Computed values

Formula & Symmetry & System & experiment & Theory & Remark & E$_{vac}$ − E$_{CBM}$ [eV] \\
\hline
Cu2O & P43212 & (101) surface, 10.5 Å film & Cu2O (cuprite, Pn-3m): electron affinity 3.1 eV (300 K, approximate value) & BEEF-vdW & doubtful: the cells may differ in a second way, such as a distortion that only some of them made, so their differences needn't come from the stated change & 4.96 \\